First-principles data

product complex of Co(CH2CHCH2)(CO)3 + HN(CH3)2 → Co(N(CH3)2)(CO)3 + CH3CHCH2 (gas-phase protolysis), S = 0 | ωB97X-V | H–C distance (bond formed in the reaction): 1.10 angstrom | Mayer bond order for the hydrogen–carbon bond established in the course of the reaction: 0.96
transition state of the gas-phase protolysis Rh(MeCp)(chd) + HI → Rh(chd)I + MeCpH, singlet path; MeCpH: 1-methylcyclopentadiene, chd: 1,3-cyclohexadiene | ωB97X-D3(BJ) | bond-forming H···C distance: 1.36 angstrom | H–C Mayer bond order (forming bond): 0.45
reactant adduct in the vapor-phase protolysis step Ga(CH3)3 + CH3CH2OH → Ga(CH3CH2O)(CH3)2 + CH4, S = 0 | ωB97X-D3(BJ) | H–C distance (bond formed in the reaction): 2.79 angstrom | Mayer bond order for the hydrogen–carbon bond established in the course of the reaction: 0.00
gas-phase protolysis transition state [Ta(CH3)3Cl2···CH3C(O)OH]‡ leading to Ta(CH3C(O)O)(CH3)2Cl2 + CH4, singlet reaction channel | ωB97X-D3(BJ) | bond-forming H···C distance: 1.48 angstrom | H–C Mayer bond order (forming bond): 0.36
first-order saddle point on the gas-phase protolysis pathway from Ta(CH3)3Cl2 + CH3CH2OH to Ta(CH3CH2O)(CH3)2Cl2 + CH4, singlet reaction channel | ωB97X-D3(BJ) | bond-forming H···C distance: 1.50 angstrom | H–C Mayer bond order (forming bond): 0.33
first-order saddle point on the gas-phase protolysis pathway from Ga(CH3)2(OH) + H2O to Ga(CH3)(OH)2 + CH4, singlet reaction channel | ωB97X-D3(BJ) | bond-forming H···C distance: 1.43 angstrom | H–C Mayer bond order (forming bond): 0.43
transition state of the gas-phase protolysis Pt(CH3)(cod)F + HF → Pt(cod)F2 + CH4, singlet path; cod: 1,5-cyclooctadiene | ωB97X-D3(BJ) | bond-forming H···C distance: 1.29 angstrom | H–C Mayer bond order (forming bond): 0.56
first-order saddle point on the gas-phase protolysis pathway from Pt(CH3)(OH)(CO)2 + H2O to Pt(OH)2(CO)2 + CH4, singlet reaction channel | ωB97X-D3(BJ) | bond-forming H···C distance: 1.38 angstrom | H–C Mayer bond order (forming bond): 0.47
the transition state of the gas-phase addition MoO2(acac)2 + HCHO → Mo(HCOO)(acac)2(OH), triplet path, step 1 of 2; acac: acetylacetonate | ωB97X-D3(BJ) | hydrogen–carbon distance for the bond that the reaction cleaves: 1.14 angstrom | MBO(H–C) for the bond broken during the reaction: 0.80 | H–O distance (bond formed in the reaction): 1.78 angstrom | Mayer bond order for the hydrogen–oxygen bond established in the course of the reaction: 0.13 | C–O distance (bond formed in the reaction): 4.40 angstrom | Mayer bond order for the carbon–oxygen bond established in the course of the reaction: 0.00
reactant complex of the gas-phase protolysis Pt(CH3)CpF2 + HF → PtCpF3 + CH4, S = 0 | ωB97X-D3(BJ) | H–C distance (bond formed in the reaction): 3.82 angstrom | Mayer bond order for the hydrogen–carbon bond established in the course of the reaction: 0.00
an intermediate of the gas-phase protolysis Ru(C2H5)Cp(CO)2 + CH3OH → Ru(CH3O)Cp(CO)2 + C2H6, singlet, in which the incoming O or N is bound to a CO's carbon | ωB97X-D3(BJ) | H–C distance (bond formed in the reaction): 1.13 angstrom | Mayer bond order for the hydrogen–carbon bond established in the course of the reaction: 0.80
transition state of the gas-phase protolysis Ru(CH3)Cp(CO)2 + N2H4 → Ru(NH2NH)(CH3)(CO)2 + CpH, singlet reaction channel | ωB97X-D3(BJ) | bond-forming H···C distance: 1.35 angstrom | H–C Mayer bond order (forming bond): 0.56